formula  space group  case  method  remark  result
rhombohedral LaRbSe2(11-20) surface  R-3m  17.6 Å thick  r2SCAN meta-GGA  -  calculated smallest direct gap 2.336 eV
monoclinic B8NbV7  C2  -  r2SCAN meta-GGA  -  volume 9.3 Å³/atom
hexagonal Sc5Te3  P63/mcm  Zr on the Sc site (8-fold site), doped with 10% zirconium  AM05  -  density of states within about 0.4 eV of the Fermi level 0.848 states/eV per atom
rhombohedral GeMn3Nb2  R-3m  -  DFT (PBEsol)  -  density of states within about 0.4 eV of the Fermi level 1.055 states/eV per atom; spin polarisation near the Fermi level 43.43 %; shear modulus (Hill average) 100.7 GPa; Young's modulus (Hill average) 263.7 GPa; elastic constant C11 361.6 GPa; elastic constant C12 181.4 GPa
monoclinic tungstia  P21/c  Ni on the W site (site 2 of 2), sublattice concentration 1/8  r2SCAN meta-GGA  -  substitution energy 10.51 eV
rhombohedral Cd2Hg3S2Te3  R3m  -  SevenNet-0 (machine-learned potential)  -  lowest optical phonon at the zone centre (negative if imaginary) 14.62 cm⁻¹
rhombohedral NP2W3  R32  -  WC  doubtful: it includes the strain energy of another functional's geometry  energy of mixing from WN and WP in the P-6m2 structure 232.7 meV/atom
orthorhombic IrMgP(100) surface  Pnma  6.4 Å thick  r2SCAN meta-GGA  -  mean distance to the nearest neighbour 2.387 Å; distance between the film's outermost nuclei 6.891 Å; shortest distance between two atoms 2.236 Å
Sr2BiI  R-3m  (11-20) surface, 7.3 Å film  DFT (PBEsol)  -  electron affinity 3.18 eV
orthorhombic Hf2MnN12Nb2Ti7  Imma  distant dopant pair  PET-OMat-S (machine-learned potential)  -  interaction energy of the pair (negative for attraction) 0.066 eV
monoclinic AsBa2Bi2Ca2Cd2P  Cm  -  SevenNet-0 (machine-learned potential)  -  bulk modulus 27 GPa
CoPSe  Pbca  -  SOGGA  -  formation energy -0.60 eV/atom
Cs2NaMnH6  P-3m1  -  MS0  -  magnetic moment 0.20 μB/atom
rhombohedral O6PbRu2Zr  R3  neutral vacant Zr site, 40-atom host supercell, chemical potentials taken from the elemental phases  PET-OMat-S (machine-learned potential)  -  formation energy 5.92 eV
orthorhombic AlHf5Zn2  Fmmm  -  HSE06 hybrid DFT  -  calculated band gap 0.00 eV
monoclinic CGeSi2  Cm  neutral vacant Si site (site 6 of 8), 48-atom supercell  HSE06 hybrid DFT  -  density of states within about 0.4 eV of the Fermi level 0.173 states/eV per atom